Computed values

amorphous Ge23As17Se60
functional: r²SCAN+rVV10
remark: a learned potential made the glass
phonon heat capacity C<sub>v</sub>(500 K) in the harmonic approximation: 0.318 J/g·K
phonon heat capacity C<sub>v</sub>(600 K) in the harmonic approximation: 0.320 J/g·K

amorphous Al82Hf18 oxynitride with 48% N
functional: r²SCAN+rVV10
remark: a learned potential made the glass
phonon heat capacity C<sub>v</sub>(100 K) in the harmonic approximation: 0.156 J/g·K
phonon heat capacity C<sub>v</sub>(150 K) in the harmonic approximation: 0.266 J/g·K
phonon heat capacity C<sub>v</sub>(200 K) in the harmonic approximation: 0.364 J/g·K
phonon heat capacity C<sub>v</sub>(250 K) in the harmonic approximation: 0.445 J/g·K
phonon heat capacity C<sub>v</sub>(300 K) in the harmonic approximation: 0.509 J/g·K
phonon heat capacity C<sub>v</sub>(400 K) in the harmonic approximation: 0.597 J/g·K

amorphous silicon-carbon-nitrogen (59 at.% Si, 5 at.% C and 36 at.% N, 2.618 g/cc)
functional: r²SCAN+rVV10
remark: a learned potential made the glass
phonon heat capacity C<sub>v</sub>(100 K) in the harmonic approximation: 0.211 J/g·K
phonon heat capacity C<sub>v</sub>(150 K) in the harmonic approximation: 0.376 J/g·K
phonon heat capacity C<sub>v</sub>(200 K) in the harmonic approximation: 0.518 J/g·K
phonon heat capacity C<sub>v</sub>(250 K) in the harmonic approximation: 0.632 J/g·K
phonon heat capacity C<sub>v</sub>(300 K) in the harmonic approximation: 0.723 J/g·K
phonon heat capacity C<sub>v</sub>(400 K) in the harmonic approximation: 0.851 J/g·K

Fe<sub>0.57</sub>B<sub>0.2</sub>Hf<sub>0.13</sub>Co<sub>0.1</sub> metallic glass
functional: DFT-r2SCAN
remark: a learned potential made the glass
phonon heat capacity C<sub>v</sub>(500 K) in the harmonic approximation: 0.374 J/g·K
phonon heat capacity C<sub>v</sub>(600 K) in the harmonic approximation: 0.380 J/g·K

a-Te<sub>0.76</sub>In<sub>0.14</sub>Sb<sub>0.1</sub>
functional: r²SCAN+rVV10
remark: a learned potential made the glass
phonon heat capacity C<sub>v</sub>(500 K) in the harmonic approximation: 0.198 J/g·K
phonon heat capacity C<sub>v</sub>(600 K) in the harmonic approximation: 0.198 J/g·K

a-Si<sub>0.56</sub>Ca<sub>0.32</sub>Y<sub>0.12</sub>O<sub>x</sub>
functional: r²SCAN+rVV10
remark: a learned potential made the glass
phonon heat capacity C<sub>v</sub>(100 K) in the harmonic approximation: 0.267 J/g·K
phonon heat capacity C<sub>v</sub>(150 K) in the harmonic approximation: 0.408 J/g·K
phonon heat capacity C<sub>v</sub>(200 K) in the harmonic approximation: 0.518 J/g·K
phonon heat capacity C<sub>v</sub>(250 K) in the harmonic approximation: 0.604 J/g·K
phonon heat capacity C<sub>v</sub>(300 K) in the harmonic approximation: 0.673 J/g·K
phonon heat capacity C<sub>v</sub>(400 K) in the harmonic approximation: 0.773 J/g·K

a-Te<sub>0.65</sub>S<sub>0.2</sub>Sb<sub>0.15</sub>
functional: r²SCAN+rVV10
remark: a learned potential made the glass
phonon heat capacity C<sub>v</sub>(500 K) in the harmonic approximation: 0.229 J/g·K
phonon heat capacity C<sub>v</sub>(600 K) in the harmonic approximation: 0.230 J/g·K

amorphous indium tin zinc oxide (Sn/(In+Sn+Zn) = 0.35, Zn/(In+Sn+Zn) = 0.27)
functional: r²SCAN+rVV10
remark: a learned potential made the glass
phonon heat capacity C<sub>v</sub>(500 K) in the harmonic approximation: 0.450 J/g·K
phonon heat capacity C<sub>v</sub>(600 K) in the harmonic approximation: 0.463 J/g·K

amorphous W71Zr29
functional: DFT-r2SCAN
remark: a learned potential made the glass; some cells are partly ordered
phonon heat capacity C<sub>v</sub>(100 K) in the harmonic approximation: 0.115 J/g·K
phonon heat capacity C<sub>v</sub>(150 K) in the harmonic approximation: 0.136 J/g·K
phonon heat capacity C<sub>v</sub>(200 K) in the harmonic approximation: 0.145 J/g·K
phonon heat capacity C<sub>v</sub>(250 K) in the harmonic approximation: 0.150 J/g·K
phonon heat capacity C<sub>v</sub>(300 K) in the harmonic approximation: 0.153 J/g·K
phonon heat capacity C<sub>v</sub>(400 K) in the harmonic approximation: 0.155 J/g·K

a-Al<sub>0.61</sub>Mg<sub>0.17</sub>Ge<sub>0.14</sub>Si<sub>0.08</sub>O<sub>x</sub>
functional: r²SCAN+rVV10
remark: a learned potential made the glass
phonon heat capacity C<sub>v</sub>(100 K) in the harmonic approximation: 0.230 J/g·K
phonon heat capacity C<sub>v</sub>(150 K) in the harmonic approximation: 0.389 J/g·K
phonon heat capacity C<sub>v</sub>(200 K) in the harmonic approximation: 0.525 J/g·K
phonon heat capacity C<sub>v</sub>(250 K) in the harmonic approximation: 0.636 J/g·K
phonon heat capacity C<sub>v</sub>(300 K) in the harmonic approximation: 0.723 J/g·K
phonon heat capacity C<sub>v</sub>(400 K) in the harmonic approximation: 0.844 J/g·K

amorphous Si68La26B6 oxynitride with 45% N
functional: r²SCAN+rVV10
remark: a learned potential made the glass
phonon heat capacity C<sub>v</sub>(100 K) in the harmonic approximation: 0.185 J/g·K
phonon heat capacity C<sub>v</sub>(150 K) in the harmonic approximation: 0.284 J/g·K
phonon heat capacity C<sub>v</sub>(200 K) in the harmonic approximation: 0.368 J/g·K
phonon heat capacity C<sub>v</sub>(250 K) in the harmonic approximation: 0.439 J/g·K
phonon heat capacity C<sub>v</sub>(300 K) in the harmonic approximation: 0.497 J/g·K
phonon heat capacity C<sub>v</sub>(400 K) in the harmonic approximation: 0.583 J/g·K

a-Al<sub>0.5</sub>Ta<sub>0.5</sub>O<sub>x</sub>
functional: r²SCAN+rVV10
remark: a learned potential made the glass
phonon heat capacity C<sub>v</sub>(100 K) in the harmonic approximation: 0.144 J/g·K
phonon heat capacity C<sub>v</sub>(150 K) in the harmonic approximation: 0.224 J/g·K
phonon heat capacity C<sub>v</sub>(200 K) in the harmonic approximation: 0.290 J/g·K
phonon heat capacity C<sub>v</sub>(250 K) in the harmonic approximation: 0.342 J/g·K
phonon heat capacity C<sub>v</sub>(300 K) in the harmonic approximation: 0.383 J/g·K
phonon heat capacity C<sub>v</sub>(400 K) in the harmonic approximation: 0.438 J/g·K